At the DFT (PBEsol) level, a cluster of 3 iron atoms on the otherwise adsorbate-free (110) face of rutile TiO₂ (most stable cluster geometry obtained, surface reaction not included) (remark: the same calculation in r2SCAN+rVV10 missed its lab check; depends on the slab's thickness) shows an energy per atom to break the cluster up completely into isolated adatoms on the surface of 0.33 eV, a binding energy of one atom to the rest of the adsorbed cluster, relative to an isolated adatom (positive if bound) of 0.88 eV, an excess energy per atom relative to the bulk metal of 1.97 eV and a per-atom atomization energy of the supported cluster, to free atoms and the bare surface of 3.69 eV.

According to r2SCAN+rVV10, the Ru4 cluster on a (0001)-oriented α-Al₂O₃ substrate fluorinated to a surface density of 15.3 bridging F/nm² (most stable cluster geometry obtained, surface reaction not included) (remark: this method missed its lab check) has an energy per atom to break the cluster up completely into isolated adatoms on the surface of 2.56 eV, a binding energy of one atom to the rest of the adsorbed cluster, relative to an isolated adatom (positive if bound) of 3.69 eV, an excess energy per atom relative to the bulk metal of 3.94 eV, a per-atom atomization energy of the supported cluster, to free atoms and the bare surface of 2.73 eV and a splitting energy into 2-atom + 2-atom adsorbed clusters of 4.64 eV.

At the rev-vdW-DF2 level, Co_4 adsorbed on Cl-covered α-cristobalite SiO₂(101) (4.9 Cl/nm²) (most stable cluster geometry obtained, surface reaction not included) (remark: the same calculation in r2SCAN+rVV10 missed its lab check; an atom lies within the surface; may include a change of the surface itself; includes the cost of raising sunken adatoms to the surface; a lower flat form between the capping groups may have been missed; a much lower form may have been missed; rests on an intact structure that is metastable against reacting with the surface; the flat form may be barely stable, or a saddle) shows an energy per atom to break the cluster up completely into isolated adatoms on the surface of 1.37 eV and a binding energy of one atom to the rest of the adsorbed cluster, relative to an isolated adatom (positive if bound) of 2.29 eV.

According to rev-vdW-DF2, a 4-atom Bi cluster on the β-Si₃N₄(101̄0) surface terminated by 4.5 NH₂ and 4.5 NH per nm² (most stable cluster geometry obtained, surface reaction not included) (remark: the same calculation in r2SCAN+rVV10 missed its lab check) has an energy per atom to break the cluster up completely into isolated adatoms on the surface of 2.08 eV, a binding energy of one atom to the rest of the adsorbed cluster, relative to an isolated adatom (positive if bound) of 3.06 eV, a per-atom atomization energy of the supported cluster, to free atoms and the bare surface of 2.42 eV and a splitting energy into 2-atom + 2-atom adsorbed clusters of 2.32 eV.

According to DFT (PBEsol), Re_5 on θ-TaN(0001) terminated by 1 ML NH at the next N sites (most stable cluster geometry obtained, surface reaction not included) (remark: the same calculation in r2SCAN+rVV10 missed its lab check; rests on an intact structure that is metastable against reacting with the surface; an idealized termination) has an energy per atom to break the cluster up completely into isolated adatoms on the surface of 1.35 eV, a binding energy of one atom to the rest of the adsorbed cluster, relative to an isolated adatom (positive if bound) of 1.83 eV, an excess energy per atom relative to the bulk metal of 3.36 eV, a per-atom atomization energy of the supported cluster, to free atoms and the bare surface of 5.43 eV and a splitting energy into 3-atom + 2-atom adsorbed clusters of 1.40 eV.

According to DFT (PBEsol), a cluster of 3 Fe atoms on the 2×1-reconstructed Si(100) surface with one H adsorbed on each dimer atom (energetically lowest form found, including reactive binding to the surface) (remark: the same calculation in r2SCAN+rVV10 missed its lab check; an atom lies within the surface; it reacts with the surface, and a lower structure may well be missing) has an energy per atom to break the cluster up completely into isolated adatoms on the surface of 0.13 eV, an excess energy per atom relative to the bulk metal of 1.19 eV and a per-atom atomization energy of the supported cluster, to free atoms and the bare surface of 4.47 eV.

According to r2SCAN+rVV10, 6-atom tin cluster on the (111) surface of silver (most stable cluster geometry obtained, surface reaction not included) (remark: this method missed its lab check) has an energy per atom to break the cluster up completely into isolated adatoms on the surface of 0.66 eV, a binding energy of one atom to the rest of the adsorbed cluster, relative to an isolated adatom (positive if bound) of 0.72 eV, a per-atom atomization energy of the supported cluster, to free atoms and the bare surface of 3.63 eV, a splitting energy into 4-atom + 2-atom adsorbed clusters of 0.74 eV and a splitting energy into 3-atom + 3-atom adsorbed clusters of 0.56 eV.

According to RPBE, Zn 6-atom cluster supported on TiN(111) with a complete F layer occupying the next layer of N sites (most stable cluster geometry obtained, surface reaction not included) (remark: the same calculation in r2SCAN+rVV10 missed its lab check; a larger cell may hold a lower, longer shape; an idealized termination) has an energy per atom to break the cluster up completely into isolated adatoms on the surface of 0.09 eV, a binding energy of one atom to the rest of the adsorbed cluster, relative to an isolated adatom (positive if bound) of 0.08 eV, an excess energy per atom relative to the bulk metal of 0.63 eV, a per-atom atomization energy of the supported cluster, to free atoms and the bare surface of 0.12 eV, a splitting energy into 4-atom + 2-atom adsorbed clusters of 0.18 eV and a splitting energy into 3-atom + 3-atom adsorbed clusters of 0.47 eV.

According to rev-vdW-DF2, Ti_2 on single-layer MoTe₂ (most stable cluster geometry obtained, surface reaction not included) (remark: the same calculation in r2SCAN+rVV10 missed its lab check; its magnetic state differs between methods) has an energy per atom to break the cluster up completely into isolated adatoms on the surface of 0.52 eV, a binding energy of one atom to the rest of the adsorbed cluster, relative to an isolated adatom (positive if bound) of 1.03 eV, an excess energy per atom relative to the bulk metal of 2.85 eV and a per-atom atomization energy of the supported cluster, to free atoms and the bare surface of 2.54 eV.

According to r2SCAN+rVV10, 6-atom magnesium cluster on the (111) surface of rhodium (most stable cluster geometry obtained, surface reaction not included) (remark: this method missed its lab check; a larger cell may hold a lower, longer shape; the program warned about an electronic state; the slab's magnetism may be an artefact) has an energy per atom to break the cluster up completely into isolated adatoms on the surface of -0.05 eV, a binding energy of one atom to the rest of the adsorbed cluster, relative to an isolated adatom (positive if bound) of -0.07 eV, an excess energy per atom relative to the bulk metal of -0.96 eV, a per-atom atomization energy of the supported cluster, to free atoms and the bare surface of 2.78 eV, a splitting energy into 4-atom + 2-atom adsorbed clusters of -0.07 eV and a splitting energy into 3-atom + 3-atom adsorbed clusters of -0.21 eV.

At the RPBE level, 5-atom iron cluster on the (0001) surface of cobalt (most stable cluster geometry obtained, surface reaction not included) (remark: the same calculation in r2SCAN+rVV10 missed its lab check) shows an energy per atom to break the cluster up completely into isolated adatoms on the surface of 0.28 eV, a binding energy of one atom to the rest of the adsorbed cluster, relative to an isolated adatom (positive if bound) of 0.47 eV, an excess energy per atom relative to the bulk metal of 0.56 eV, a per-atom atomization energy of the supported cluster, to free atoms and the bare surface of 3.71 eV and a splitting energy into 3-atom + 2-atom adsorbed clusters of 0.70 eV.

According to rev-vdW-DF2, tantalum cluster (n = 5) on a bare GaN(101̄0) substrate (most stable cluster geometry obtained, surface reaction not included) (remark: the same calculation in r2SCAN+rVV10 missed its lab check; the intact adatom is only metastable; a larger cell may hold a lower, longer shape; rests on an intact structure that is metastable against reacting with the surface) has an energy per atom to break the cluster up completely into isolated adatoms on the surface of 0.29 eV and a binding energy of one atom to the rest of the adsorbed cluster, relative to an isolated adatom (positive if bound) of 0.42 eV.

At the RPBE level, rhenium cluster (n = 4) on a bare NiAl(110) substrate (most stable cluster geometry obtained, surface reaction not included) (remark: the same calculation in r2SCAN+rVV10 missed its lab check) shows an energy per atom to break the cluster up completely into isolated adatoms on the surface of 1.72 eV, a binding energy of one atom to the rest of the adsorbed cluster, relative to an isolated adatom (positive if bound) of 3.10 eV, an excess energy per atom relative to the bulk metal of 1.97 eV, a per-atom atomization energy of the supported cluster, to free atoms and the bare surface of 5.07 eV and a splitting energy into 2-atom + 2-atom adsorbed clusters of 3.70 eV.

According to RPBE, a 2-atom Pd nanocluster on Mo(110) with O occupying threefold hollows in a (2×1) superstructure at 50% of a monolayer (energetically lowest form found, including reactive binding to the surface) (remark: the same calculation in r2SCAN+rVV10 missed its lab check; may include a change of the surface itself; it reacts with the surface, and a lower structure may well be missing) has an energy per atom to break the cluster up completely into isolated adatoms on the surface of 0.22 eV and a per-atom atomization energy of the supported cluster, to free atoms and the bare surface of 3.02 eV.

At the r2SCAN+rVV10 level, a 4-atom In cluster on bare TaC(100) (lowest form found, unreacted with the surface) (remark: this method missed its lab check) shows an energy per atom to break the cluster up completely into isolated adatoms on the surface of 0.37 eV, a binding energy of one atom to the rest of the adsorbed cluster, relative to an isolated adatom (positive if bound) of 0.61 eV, a per-atom atomization energy of the supported cluster, to free atoms and the bare surface of 2.84 eV and a splitting energy into 2-atom + 2-atom adsorbed clusters of 0.41 eV.

According to HSE06+D3(BJ)//r2SCAN+rVV10, a 6-atom Ir cluster on the bare m-WO₃(001) surface (most stable cluster geometry obtained, surface reaction not included) (remark: the same calculation in r2SCAN+rVV10 missed its lab check; an atom lies within the surface) has an energy per atom to break the cluster up completely into isolated adatoms on the surface of 1.52 eV.

At the DFT (PBEsol) level, a 6-atom Mg cluster on bare ZrN(100) (lowest form found, unreacted with the surface) (remark: the same calculation in r2SCAN+rVV10 missed its lab check; a larger cell may hold a lower, longer shape) shows an energy per atom to break the cluster up completely into isolated adatoms on the surface of 0.58 eV, a binding energy of one atom to the rest of the adsorbed cluster, relative to an isolated adatom (positive if bound) of 1.02 eV, an excess energy per atom relative to the bulk metal of 0.06 eV, a per-atom atomization energy of the supported cluster, to free atoms and the bare surface of 1.65 eV, a splitting energy into 4-atom + 2-atom adsorbed clusters of 1.19 eV and a splitting energy into 3-atom + 3-atom adsorbed clusters of 1.59 eV.

At the r2SCAN+rVV10 level, a 6-atom magnesium cluster supported on clean CoSi₂(111) with Si-Co-Si trilayer termination (most stable cluster geometry obtained, surface reaction not included) (remark: this method missed its lab check; a larger cell may hold a lower, longer shape) shows an energy per atom to break the cluster up completely into isolated adatoms on the surface of -0.82 eV, a binding energy of one atom to the rest of the adsorbed cluster, relative to an isolated adatom (positive if bound) of -1.20 eV, an excess energy per atom relative to the bulk metal of -0.58 eV, a per-atom atomization energy of the supported cluster, to free atoms and the bare surface of 2.39 eV, a splitting energy into 4-atom + 2-atom adsorbed clusters of -2.95 eV and a splitting energy into 3-atom + 3-atom adsorbed clusters of -3.19 eV.

At the r2SCAN+rVV10 level, iron cluster (n = 2) on a bare TiC(100) substrate (most stable cluster geometry obtained, surface reaction not included) (remark: this method missed its lab check) shows an energy per atom to break the cluster up completely into isolated adatoms on the surface of 0.34 eV, a binding energy of one atom to the rest of the adsorbed cluster, relative to an isolated adatom (positive if bound) of 0.67 eV, an excess energy per atom relative to the bulk metal of 1.50 eV and a per-atom atomization energy of the supported cluster, to free atoms and the bare surface of 3.38 eV.

According to DFT (PBEsol), a 3-atom Cu cluster on bare Ge(100), with buckled dimers (p(2×2)) (lowest form found, unreacted with the surface) (remark: the same calculation in r2SCAN+rVV10 missed its lab check; an atom lies within the surface; may include a change of the surface itself; includes the cost of raising sunken adatoms to the surface) has an energy per atom to break the cluster up completely into isolated adatoms on the surface of -0.18 eV and a binding energy of one atom to the rest of the adsorbed cluster, relative to an isolated adatom (positive if bound) of -0.42 eV.

At the rev-vdW-DF2 level, Al_6 on OH-covered monoclinic HfO₂(1̄11) (terminal OH: 2.3 nm⁻², bridging OH: 2.3 nm⁻²) (most stable cluster geometry obtained, surface reaction not included) (remark: the same calculation in r2SCAN+rVV10 missed its lab check; rests on an intact structure that is metastable against reacting with the surface) shows an energy per atom to break the cluster up completely into isolated adatoms on the surface of 0.40 eV, a binding energy of one atom to the rest of the adsorbed cluster, relative to an isolated adatom (positive if bound) of 0.67 eV, an excess energy per atom relative to the bulk metal of 0.81 eV, a per-atom atomization energy of the supported cluster, to free atoms and the bare surface of 2.54 eV, a splitting energy into 4-atom + 2-atom adsorbed clusters of 1.23 eV and a splitting energy into 3-atom + 3-atom adsorbed clusters of 1.40 eV.

At the HSE06+D3(BJ)//r2SCAN+rVV10 level, a cluster of 6 molybdenum atoms on an octahedrally coordinated (1T) SnS₂ monolayer (most stable cluster geometry obtained, surface reaction not included) (remark: the same calculation in r2SCAN+rVV10 missed its lab check; rests on an intact structure that is metastable against reacting with the surface) shows an energy per atom to break the cluster up completely into isolated adatoms on the surface of -0.39 eV.

According to rev-vdW-DF2, Sb_6 on single-layer MoSe₂ (most stable cluster geometry obtained, surface reaction not included) (remark: the same calculation in r2SCAN+rVV10 missed its lab check) has an energy per atom to break the cluster up completely into isolated adatoms on the surface of 2.20 eV, a binding energy of one atom to the rest of the adsorbed cluster, relative to an isolated adatom (positive if bound) of 2.65 eV, a per-atom atomization energy of the supported cluster, to free atoms and the bare surface of 2.52 eV, a splitting energy into 4-atom + 2-atom adsorbed clusters of 1.18 eV and a splitting energy into 3-atom + 3-atom adsorbed clusters of 2.40 eV.

According to HSE06+D3(BJ)//r2SCAN+rVV10, a cluster of 6 aluminum atoms on an octahedrally coordinated (1T) HfS₂ monolayer (most stable cluster geometry obtained, surface reaction not included) (remark: the same calculation in r2SCAN+rVV10 missed its lab check; a larger cell may hold a lower, longer shape; the program warned about an electronic state) has an energy per atom to break the cluster up completely into isolated adatoms on the surface of 0.15 eV, a per-atom atomization energy of the supported cluster, to free atoms and the bare surface of 2.55 eV and a splitting energy into 4-atom + 2-atom adsorbed clusters of 0.67 eV.